{"formula": "K2NiF4-type Rb₂ZnF₄", "sg": "I4/mmm", "xc": "DFT-r2SCAN", "heat of formation [eV/atom]": -2.86}
{"formula": "Ca₈AuBi₅", "sg": "I4̄", "xc": "r²SCAN+rVV10", "heat of formation [eV/atom]": -1.01}
{"formula": "Li₂UHf₂Se₆", "sg": "C2/m", "xc": "DFT-r2SCAN", "heat of formation [eV/atom]": -1.51}
{"formula": "PCl₃", "sg": "Pnma", "xc": "r²SCAN+rVV10", "heat of formation [eV/atom]": -0.87}
{"formula": "Ba₂AlGeP", "sg": "P2₁/m", "xc": "r²SCAN+rVV10", "heat of formation [eV/atom]": -0.87}
{"formula": "La₃NiGe₃", "sg": "C2/m", "xc": "DFT-r2SCAN", "heat of formation [eV/atom]": -0.84}
{"formula": "NH₄Li(NH₃)₄PNH₂S₃·NH₃", "sg": "P1̄", "xc": "r²SCAN+rVV10", "heat of formation [eV/atom]": -0.47}
{"formula": "NbNi₂Ru", "sg": "P4/mmm", "xc": "DFT-r2SCAN", "heat of formation [eV/atom]": -0.26}
{"formula": "Y₂InAs", "sg": "R3̄m", "xc": "r²SCAN+rVV10", "heat of formation [eV/atom]": -1.12}
{"formula": "ordered LiBr₀.₂Cl₀.₈", "sg": "C2/m", "xc": "DFT-r2SCAN", "heat of formation [eV/atom]": -2.00}
{"formula": "Mg₃Pd₂Au", "sg": "P4/mmm", "xc": "DFT-r2SCAN", "heat of formation [eV/atom]": -0.68}
{"formula": "Zr2IrCu", "sg": "Fm-3m", "xc": "DFT-r2SCAN", "heat of formation [eV/atom]": -0.55}
{"formula": "MgAg₆Al₃", "sg": "P2₁/m", "xc": "DFT-r2SCAN", "heat of formation [eV/atom]": -0.07}
{"formula": "YCu₆O₈Br", "sg": "Fm3̄m", "xc": "DFT-r2SCAN", "heat of formation [eV/atom]": -1.26}
{"formula": "Ra₃Co₂H₁₂", "sg": "P3̄m1", "xc": "DFT-r2SCAN", "heat of formation [eV/atom]": -0.44}
{"formula": "Lu₃Cu₄Ge₄", "sg": "Immm", "xc": "DFT-r2SCAN", "heat of formation [eV/atom]": -0.64}
{"formula": "Sc₂ZrP", "sg": "Cmcm", "xc": "DFT-r2SCAN", "heat of formation [eV/atom]": -0.89}
{"formula": "PdPtCuSb", "sg": "F4̄3m", "xc": "DFT-r2SCAN", "heat of formation [eV/atom]": -0.23}
{"formula": "Ba₂Y(BO₃)₂Cl", "sg": "P2₁/m", "xc": "DFT-r2SCAN", "heat of formation [eV/atom]": -3.20}
{"formula": "TiRhPt₃", "sg": "C2/m", "xc": "DFT-r2SCAN", "heat of formation [eV/atom]": -0.67}
{"formula": "Li₃Tl₃PtO₈", "sg": "R3̄m", "xc": "DFT-r2SCAN", "heat of formation [eV/atom]": -1.17}
{"formula": "Zr₂CoP₂", "sg": "P6₃/mmc", "xc": "DFT-r2SCAN", "heat of formation [eV/atom]": -1.28}
{"formula": "KNa₂ZnF₅", "sg": "Immm", "xc": "DFT-r2SCAN", "heat of formation [eV/atom]": -2.84}
{"formula": "MgAu3Zn3", "sg": "R-3", "xc": "DFT-r2SCAN", "heat of formation [eV/atom]": -0.31}
{"formula": "TlYIn2I6", "sg": "R3", "xc": "r²SCAN+rVV10", "heat of formation [eV/atom]": -0.94}
{"formula": "Sr₂CaP₂", "sg": "Ibam", "xc": "r²SCAN+rVV10", "heat of formation [eV/atom]": -1.26}
{"formula": "KLiPaCl₆", "sg": "P3̄1c", "xc": "r²SCAN+rVV10", "heat of formation [eV/atom]": -2.27}
{"formula": "La₆BiAs₃Te₂", "sg": "C2/m", "xc": "r²SCAN+rVV10", "heat of formation [eV/atom]": -1.79}
{"formula": "TmFe₂B₂", "sg": "I4/mmm", "xc": "DFT-r2SCAN", "heat of formation [eV/atom]": -0.41}
{"formula": "Pd6Ag5Bi", "sg": "Immm", "xc": "DFT-r2SCAN", "heat of formation [eV/atom]": -0.13}
{"formula": "CaMg₂Ag₂", "sg": "I4/mmm", "xc": "DFT-r2SCAN", "heat of formation [eV/atom]": -0.20}
{"formula": "Pd₅Zn₄In", "sg": "P4/mmm", "xc": "DFT-r2SCAN", "heat of formation [eV/atom]": -0.58}